We ran BSE on r²SCAN on MoPO4N (P4/n, no. 85) and found that its linear dichroism in N K-edge XAS is 11.33 Mb and its E_CBM − E_peak for the first N K-edge XANES peak (BSE) is 1.6 eV.

When AlZnNOF6 (Ima2, no. 46) is calculated with BSE on r²SCAN, the linear dichroism in N K-edge XAS is 22.25 Mb and the E_CBM − E_peak for the first N K-edge XANES peak (BSE) is 8.3 eV.

When NF3 (R3m, no. 160) is calculated with BSE on r²SCAN, the linear dichroism in N K-edge XAS is 19.97 Mb and the E_CBM − E_peak for the first N K-edge XANES peak (BSE) is 9.8 eV.

When Sc3MgNOF12 (R3m, no. 160) is calculated with BSE on r²SCAN, the linear dichroism in N K-edge XAS is 26.40 Mb and the E_CBM − E_peak for the first N K-edge XANES peak (BSE) is 9.6 eV.